DFT results

Q: What does r²SCAN-D4//ωB97X-D3(BJ) give for the gas-phase dissociative ionization e⁻ + GeOI → GeI⁺ + O + 2 e⁻ (remark: not checked against measurements)?
A: The reaction threshold energy from thermochemistry at 0 K is 11.68 eV.

Q: What does CCSD(T)//ωB97X-D3(BJ) give for the gas-phase dissociative electron attachment e⁻ + BH2(tBu) → BH(tBu)⁻ + H (remark: not checked against measurements; a ground state's spin is unsure)?
A: The reaction threshold energy from thermochemistry at 0 K is 4.13 eV.

Q: What does PBE0-D3(BJ)//ωB97X-D3(BJ) give for electron-impact cracking of SiH$_{2}$F$_{2}$ gas to SiH$_{2}$F⁺ + F + 2e⁻ (remark: not checked against measurements)?
A: The reaction threshold energy from thermochemistry at 0 K is 14.74 eV.

Q: What does ωB97M-V//ωB97X-D3(BJ) give for the gas-phase electron-impact dissociative ionization SiF$_{3}$O + e⁻ → O⁺ + SiF$_{3}$ + 2e⁻ (remark: not checked against measurements; unsure, as CCSD(T) disagrees)?
A: The reaction threshold energy from thermochemistry at 0 K is 18.80 eV.

Q: What does r²SCAN-D4//ωB97X-D3(BJ) give for the gas-phase dissociative electron attachment e⁻ + GeBr2I → GeBrI + Br⁻ (remark: not checked against measurements)?
A: The reaction threshold energy from thermochemistry at 0 K is -1.53 eV.

Q: What does B2GP-PLYP-D3(BJ)//ωB97X-D3(BJ) give for the gas-phase DEA reaction PH$_{2}$Cl + e⁻ → PH$_{2}$ + Cl⁻ (remark: not checked against measurements)?
A: The reaction threshold energy from thermochemistry at 0 K is -0.29 eV.

Task: estimate the B2GP-PLYP-D3(BJ)//ωB97X-D3(BJ) result for the gas-phase dissociative electron attachment e⁻ + MoCp2Me2 → MoCp2Me⁻ + CH3 (remark: not checked against measurements).
Answer: reaction threshold energy from thermochemistry at 0 K 1.12 eV

Task: estimate the ωB97M-V//ωB97X-D3(BJ) result for the gas-phase dissociative ionization e⁻ + YMe2(OH) → YMe2 + OH⁺ + 2 e⁻ (remark: not checked against measurements).
Answer: reaction threshold energy from thermochemistry at 0 K 18.48 eV

Q: What does CCSD(T)//ωB97X-D3(BJ) give for ion-pair production in the gas phase (e + SiF$_{3}$(NH$_{2}$) → SiF$_{2}$(NH$_{2}$)⁺ + F⁻ + e) (remark: not checked against measurements)?
A: The reaction threshold energy from thermochemistry at 0 K is 11.27 eV.

Q: What does r²SCAN-D4//ωB97X-D3(BJ) give for the gas-phase dissociative electron attachment e⁻ + InH3(C2H4) → InH2(C2H4) + H⁻ (remark: not checked against measurements)?
A: The reaction threshold energy from thermochemistry at 0 K is 2.12 eV.

Q: What does CCSD(T)//ωB97X-D3(BJ) give for the gas-phase dissociative ionization e⁻ + As2H4 → AsH2⁺ + AsH2 + 2 e⁻ (parent molecule: diarsane)?
A: The reaction threshold energy from thermochemistry at 0 K is 11.32 eV.

Q: What does ωB97M-V//ωB97X-D3(BJ) give for the gas-phase dissociative electron attachment e⁻ + SiMe3(NHSiMe3) → SiMe3 + NHSiMe3⁻ (remark: not checked against measurements)?
A: The reaction threshold energy from thermochemistry at 0 K is 3.25 eV.